DFT results

LiKSSe4 in I-4 by MS-B86bl (remark: doubtful) => reciprocal of the direction-averaged inverse hole effective mass 1.712 mₑ
Ga₅InBN₇ in R3m by r2SCAN => reciprocal of the direction-averaged inverse hole effective mass 0.611 mₑ
Bi₄Sb₂Se₃ in P3̄m1 by rVV10 => reciprocal of the direction-averaged inverse hole effective mass 0.153 mₑ, polycrystalline shear modulus in the Voigt-Reuss-Hill approximation 25.35 GPa, Young's modulus E in the Hill approximation 63.47 GPa, c11 85.60 GPa, c12 23.90 GPa
ordered Al₂Se₁.₅S₁.₅ in Cm by rVV10 (remark: doubtful) => reciprocal of the direction-averaged inverse hole effective mass 0.712 mₑ